thermal ALD of Rh on Rh(111) from Rh(MeCp)(chd), then NH3, then H2 (doses: 10 Pa for 2 s then 100 Pa for 10 s then 100 Pa for 10 s, with 5 s purges, chd: 1,3-cyclohexadiene) was studied in a mean-field microkinetic model on optB88-vdW//rev-vdW-DF2 (worse than guessing on published processes) (remark: this model missed its lab check; the model has no sink for the precursor's carbon, so any that stays limits growth; no growth of Rh, with solid C favoured; that may be false, as this functional puts deposition too far uphill), where its net Rh loading per cycle at T = 100 °C equals 0.00 atoms/nm², its net Rh loading per cycle at T = 200 °C equals 0.00 atoms/nm² and its net Rh loading per cycle at T = 300 °C equals 0.14 atoms/nm².